Simulation summary

[DFT-HSE06] MgO (space group Fm-3m), Ga on Mg's site next to Ti on Mg's site, charge -1, spin 1, about C2v symmetry, nucleus: O with 5 Mg at 2.05 to 2.15 Å and 1 Ga at 2.18 Å, 4.56 Å from the atom with the most spin, mean of 2 alike: Np↑ − Np↓ in the atom's PAW sphere = -0.006 electrons
[r2SCAN + a Boltzmann size-effect model] Ni3Sn4 (space group C2/m), (111) top surface, current along [1-10], single crystal with fully diffuse surfaces (remark: not checked against measurements; its bulk resistivity comes from a calculation that missed its lab check): ρ(295 K) of a square wire, w = h = 5 nm = 68.2 μΩ·cm, ρ(295 K) of a square wire, w = h = 10 nm = 43.0 μΩ·cm, ρ(295 K) of a square wire, w = h = 20 nm = 30.5 μΩ·cm
[r2SCAN on r2SCAN+rVV10 geometries] hydroxylated monoclinic HfO2(-111), with 2.3 terminal OH and 2.3 bridging OH per nm², surface O atom (bonded to Hf, and to Si of the adsorbate; accepting an H bond from O; level with the adsorbate-free surface's top heavy atom) beside the adsorbed product of the step O-Si(OEt)3* + H2O → O-Si(OH)(OEt)2* + EtOH (earlier: Si(OEt)4 binds at O-H and loses OEt as EtOH), coverage 0.76 per nm² (remark: the product may have lower forms): ground-state partial charge on O from Bader analysis = -1.48 e, Bader charge of O with the core hole (hole charge included) = -0.85 e
[LAK on r2SCAN geometries] a-InGaZnO (In:Ga:Zn = 1:4:1), O atom (bonded to 1 In, 1 Ga and 1 Zn; 3.63 Å from the defect) at an O vacancy holding one H (charge +1; as H on metal; the missing O was bonded to 1 In, 1 Ga and 2 Zn; nearest metals Zn at 1.9 Å, Zn at 1.9 Å, In at 2.2 Å, Ga at 2.5 Å and Ga at 3.6 Å) (remark: such values missed their lab check; a learned potential made the glass): ¹⁷O quadrupole coupling constant (C_Q) = 5.12 MHz
[RPBE//rev-vdW-DF2] SiH₃Cl on Ni/Si-terminated NiSi(111) + 0.6 iPr-dad/nm² precoverage, 1.54 nm² cell, iPr-dad: 1,4-diisopropyl-1,4-diazabutadiene (remark: the same calculation in rev-vdW-DF2 missed its lab check on clean surfaces; an adsorbed state may be short-lived; the clean surface's cell may differ in width): ΔΔE_ads vs. clean surface (positive = weaker binding) = -0.08 eV
[rev-vdW-DF2] otherwise H-terminated Si(110), band of the antisymmetric Si-Cl stretch of Cl bonded to Si (2 modes per cell) at the reacting site after the step SiCl4(g) → SiCl3* + Cl* (at two bonded surface atoms (bare Si and bare Si)), 1.3 nm² cell (remark: the product may have lower forms): mean length of the bonds involved in the stretch = 2.065 Å
[harmonic transition-state theory on RPBE//rev-vdW-DF2] reaction Ir(EtCp)* → Ir(cyclo[C(CH2CH2)CHCHCHCH])* + H* on Ir(100) (remark: an adsorbate's ring lies on the surface, and has nearly left its metal): log10 kb (s⁻¹ per site, unit coverages) at 300 °C = 7.6
[DFT-PBEsol] cubic Fe (space group #229), cleavage through a sheet of As on Fe sites in the (100) plane, 3.22 As per nm² or 1 per 4 primitive cells of the plane, neutral cell, cut between atomic planes 1.39 Å apart: rigid decohesion energy at an opening of 2.2 Å = 4.693 J/m², unrelaxed cleavage energy at full separation = 5.332 J/m²
[transition-state theory on r2SCAN+rVV10] alpha-cristobalite SiO₂ (101) surface, single silanol coverage 4.9 /nm², reaction O-Ni(C5H5)* + H2S → O-Ni(SH)* + CpH (co-reactant's ligand exchange; following O-H* + NiCp2 → O-Ni(C5H5)* + CpH; the grafted Ni is bonded to one O of the surface), 1.63 nm² cell (remark: this method missed its lab check on barriers; a spin crossing wasn't calculated; the products lie above the transition state): log10 of the number of barrier crossings per second per free site from the gas at 1 Torr, 100 °C = -3.7, log10 of the number of barrier crossings per second per free site from the gas at 1 Torr, 200 °C = -2.7, log10 of the number of barrier crossings per second per free site from the gas at 1 Torr, 300 °C = -2.0, log10 of the number of barrier crossings per second per free site from the gas at 1 Torr, 400 °C = -1.5, log10 of the rate constant in s⁻¹ from the adsorbed state at 100 °C = 0.9, log10 of the rate constant in s⁻¹ from the adsorbed state at 200 °C = 3.4
[DFT-r2SCAN] 4H-SiC, native C interstitial next to O at an interstitial site, 4H polytype, charge -1, Cs symmetry, local vibrational mode: the 5th highest of 5 found about its light atoms, in a phonon gap (remark: its lab check passed, but had no case like this): change in harmonic wavenumber when the defect's carbon-12 atom is replaced by carbon-13 = -3.7 cm⁻¹, change in harmonic vibrational frequency upon ¹⁸O labeling of the ¹⁶O atom of the defect = -2.6 cm⁻¹
[B3LYP-D4/C-PCM] the transition state in the aqueous cleavage of the Ge-H bond of GeH3-H by water (helped by H3PO4), 3 further explicit waters, etchant at 1 mol/L, direct path with no adduct; at this point: Ge-O forms, Ge-H breaks and 2 H transfers: germanium–hydrogen separation along the bond to the leaving group = 1.841 Å, imaginary frequency magnitude = 478 cm⁻¹, forming Ge–O bond distance = 2.217 Å, ∠(incoming group···central atom–leaving group) = 174 deg
[harmonic transition-state theory on rev-vdW-DF2] the reaction Pt(cod)* + O* → Pt(cyclo[CH2CH2CHCHCH2CHCHCH])* + OH* on Pt(111), cod: 1,5-cyclooctadiene (remark: this method missed its lab check on barriers): base-10 logarithm of the per-site forward rate constant in s⁻¹ at 200 °C and unit coverages = 1.0, base-10 logarithm of the per-site forward rate constant in s⁻¹ at 300 °C and unit coverages = 3.2, base-10 logarithm of the per-site forward rate constant in s⁻¹ at 400 °C and unit coverages = 4.7, log10 kb (s⁻¹ per site, unit coverages) at 300 °C = 6.2
[rev-vdW-DF2] an adlayer of CO on Al-terminated Ni2Al3(10-11), 1.21 nm² cell: surface work function at 0.8 adsorbates/nm² = 4.08 eV, q_Bader per adsorbate (average, 0.8 nm⁻²) = -2.94 e, surface work function at 4.1 adsorbates/nm² = 5.04 eV, q_Bader per adsorbate (average, 4.1 nm⁻²) = -2.80 e, surface work function at 5.8 adsorbates/nm² = 5.00 eV, q_Bader per adsorbate (average, 5.8 nm⁻²) = -2.15 e
[HSE06 ΔSCF on r2SCAN geometries] alpha-Al₂O₃, F atom occupying an O lattice site next to a Zn atom occupying an Al lattice site, charge -2, atom: Al with 1 F at 1.77 Å and 5 O at 1.89 to 2.05 Å, 1.8 Å from the defect (remark: such values missed their lab check, which had only other elements): Al 2p core-level binding energy shift from the defect-free crystal = -0.67 eV
[DFT-r2SCAN] amorphous InGaO_x (In/Ga = 1/2), O atom (bonded to 1 In and 2 Ga at 1.85 to 2.10 Å) (the higher in coupling of 2 such), defect-free, quenched sample 7 (remark: such values missed their lab check; a learned potential made the glass): ¹⁷O quadrupole coupling constant (C_Q) = 5.20 MHz, electric-field-gradient (EFG) asymmetry η = 0.42
[BEEF-vdW on rev-vdW-DF2 geometries] bare Ni(111), ordered monolayer of the alkyne C10H18 (R-C≡CH → RCC* + ½ H2, R = octyl), 5.5 molecules per nm², 2 per cell (remark: this kind of calculation missed its lab check; such changes were mostly too negative): work-function modification Δϕ due to the coating = -1.32 eV
[DFT-HSE06] substitutional zinc (Zn_In) with additional hydrogen near the a-HfO₂/a-In₂O₃ heterointerface, 3.1 Å into the amorphous In2O3 from interface 1 (remark: one site in one model; includes a wider rearrangement of the stack; not checked against measurements): Eb(H) referenced to H interstitial 4.9 Å inside a-In₂O₃, bound > 0, EF = EV of a-In₂O₃ = -0.31 eV, Eb (positive if bound) vs. interstitial H 4.9 Å into amorphous In₂O₃, EF at mid-gap of amorphous In₂O₃ = 0.26 eV
[HSE06//r2SCAN+rVV10] rearranged, initially bare monoclinic ZrO₂(001) surface in which 11.2 O atoms per nm² have each been replaced by 2 F, reaction O(surface) + F2(g) → 2 F(surface) + 1/2 O2(g), 1.07 nm² cell (remark: not checked against measurements; a rebuilt layer, which a real surface needn't reach): mean ΔE_rxn from zero up to this coverage = -4.88 eV
[RPBE//rev-vdW-DF2] HfH(NH2)CpCl adsorbed on Hf/N-terminated HfN(100) (remark: the same calculation in rev-vdW-DF2 missed its lab check): ΔEf (vs. Hf(s), CH₄(g), HCl(g), NH₃(g), H₂(g)) = 1.62 eV
[r2SCAN-D4/SMD//B3LYP-D4] H₃PO₄-induced splitting of Si(CH₃)₂(NH₂)-NHSiH₃ (SiCN model cluster) at its Si–N bond with H₃O⁺ as co-reactant under aqueous conditions, 3 further explicit waters, etchant at 1 mol/L, its parts already together, associative path (remark: this method missed its lab check; the vibrations don't confirm a saddle; ωB97M-V's Si-N barriers are far below those from measured etch rates): overall free-energy barrier ΔG‡ (25 °C, largest climb from the reactants or any earlier minimum) = 25.0 kJ/mol, log10(k_Eyring/s⁻¹) per bond at 25 °C with 1 mol/L pre-associated etchant = 8.4
[LDA on r2SCAN+rVV10 geometries] a shorted capacitor of tetragonal (P4mm) PbTiO3 (001) between SrO-ended SrRuO3(001) electrodes, 17 cation planes thick, ending in TiO2, cubic perovskite SrRuO3 strained to fit the film, abrupt single-domain model, with Nb in place of all the outermost cations at its top interface, polarized away from the top interface (remark: the same calculation in HSE06 missed its lab check; sensitive to the k-mesh; carriers spilled into the film in r2SCAN+rVV10, so barriers and fields reflect a pinned band edge, not the interface; electrons in the film probably pin an interface's barrier): Schottky barrier for electrons ΦBn (P away from the contact) = 0.18 eV, electron barrier Φe at the interface with positive bound polarization charge = -0.30 eV, p-type Schottky barrier with polarisation pointing away from the interface = 1.42 eV, hole Schottky barrier height with polarization pointing toward the interface = 1.90 eV
[harmonic transition-state theory on rev-vdW-DF2] reaction RuCp2* + O* → Ru(Cp)* + cyclo[CH(O)CHCHCHCH]* on Ru(10-15) (remark: this method missed its lab check on barriers; an adsorbate's ring lies on the surface, and has nearly left its metal; only an estimate, as no saddle converged): log10 kb (s⁻¹ per site, unit coverages) at 300 °C = -7.9
[DFT-r2SCAN] antipolar Pbca phase of Hf₀.₅Zr₀.₅O₂ with 6.25% Sn substitution on the cation sublattice, clamped to the polar phase's (001) plane at -2% biaxial strain, in its own lowest orientation, one quasi-random Hf15Zr15Sn2O64 cell (remark: not checked against measurements): pseudocubic short-axis length = 4.946 Å, bpc (apc ≤ bpc ≤ cpc) = 5.170 Å, largest pseudocubic lattice parameter = 5.249 Å
[DFT-PBEsol] Ni segregant at the N-terminated Rh(111)/TiN(111) coincidence interface, one solute atom per 1.00 nm², matched at 16:13 surface cells, rotated by 13.9°, TiN strained by -0.4% and -0.4% (remark: not checked against measurements; an idealized interface, with no sites tried inside the TiN): ΔE_seg for the most stable segregation site, bulk Rh substitutional reference (negative = attractive) = -0.41 eV
[r2SCAN+rVV10] a shorted capacitor of polar (Pca21) ZrO2 (001) between Mo(110) electrodes, 8 cation planes thick, bcc Mo strained to fit the film, abrupt single-domain model, polarization counted from cubic fluorite, with 1/2 O removed for each outermost cation at its top interface, polarized toward the top interface, planes counted from the interface that the polarization points away from (remark: not checked against measurements): local cation–anion polar displacement normal to the interface at cation plane 2 = 0.25 Å, local cation–anion polar displacement normal to the interface at cation plane 3 = 0.27 Å, local cation–anion polar displacement normal to the interface at cation plane 4 = 0.27 Å, local cation–anion polar displacement normal to the interface at cation plane 5 = 0.27 Å, local cation–anion polar displacement normal to the interface at cation plane 6 = 0.28 Å, local cation–anion polar displacement normal to the interface at cation plane 7 = 0.27 Å
[PBEsol on r2SCAN geometries] Y atom dissolved interstitially in amorphous TiO₂, charge +3, mean over cells (remark: not checked against measurements; a learned potential made the glass; a lower path may be missing): barrier for 10 Å migration out of its deepest site = 3.01 eV
[HSE06 on r2SCAN geometries] a-InGaZnO (In:Ga:Zn = 1:3:6), O atom (bonded to 1 Ga and 3 Zn; 3.64 Å from the defect) at interstitial H (charge -1; as a hydroxyl; nearest metals Ga at 2.3 Å, Zn at 2.3 Å, Zn at 2.6 Å, Zn at 2.7 Å and Zn at 2.8 Å) (remark: such values missed their lab check; a learned potential made the glass; metals trap two of the electrons, and in HSE06 such forms are almost never as stable as charge +1): ¹⁷O quadrupole coupling constant (C_Q) = 1.80 MHz
[DFT-HSE06] bixbyite In2O3 (space group Ia-3), Cr migration by the interstitial mechanism, path: the lowest for long-range travel, charge +3 (remark: depends on the cell's size; a rival form or path lies close; the supercell may bias an open shell's anisotropy; not checked against measurements): strain derivative of the migration barrier for biaxial strain in the (001) plane (tensile positive), minimum over orientations = -263 meV/%, rate of change of the diffusion barrier with equibiaxial tensile strain in the (001) plane, highest value over orientations = 93 meV/%, min. dE_m/dε over orientations (uniaxial stress ∥ [110], tensile ε > 0) = -136 meV/%, upper limit over orientations of the slope of hopping barrier versus tensile strain, uniaxial loading along [110] = 153 meV/%
[DFT (LDA)] antipolar Pbca phase of HfO₂ with Al and W substituted on 12.5% and 6.25% of the cation sites, respectively, stress-free, one quasi-random Hf26Al4W2O64 cell (remark: not checked against measurements): energy above the polar orthorhombic phase (Pca2_1) = 10.7 meV per formula unit
[rev-vdW-DF2] W(CH₃)(CH)* → W(CH₃)* + CH* on W(110) (remark: this method puts whole depositions too far uphill): ΔE of reaction with adsorbates at infinite separation = 0.15 eV
[ωB97M-V/SMD//B3LYP-D4] aqueous cleavage of the Si-C bond of Si(OH)2F-CH2SiH3 (a cluster model of SiC or SiCO) by F⁻ with NH4⁺, 3 further explicit waters, etchant at 1 mol/L, its parts already together, associative path (remark: this method missed its lab check): overall free-energy barrier ΔG‡ (25 °C, largest climb from the reactants or any earlier minimum) = 148.6 kJ/mol, log10(k_Eyring/s⁻¹) per bond at 25 °C with 1 mol/L pre-associated etchant = -13.2
[HSE06 on r2SCAN geometries] amorphous InZnO_x (In/Zn = 5/1), H atom (of a hydroxyl; nearest O at 1.048 and 1.36 Å; its O has Zn at 1.97 Å (which has 3 O), In at 2.13 Å (6 O), In at 2.36 Å (6 O)) at interstitial H (charge -1; as a hydroxyl; nearest metals Zn at 2.4 Å, In at 2.6 Å, In at 2.6 Å, In at 2.7 Å and In at 2.9 Å) (remark: such values missed their lab check, which had only other elements; a learned potential made the glass; metals trap two of the electrons, and in HSE06 such forms are almost never as stable as charge +1; includes a lasting rearrangement of the glass): C_Q(²H) = 0.103 MHz, electric-field-gradient (EFG) asymmetry η = 0.14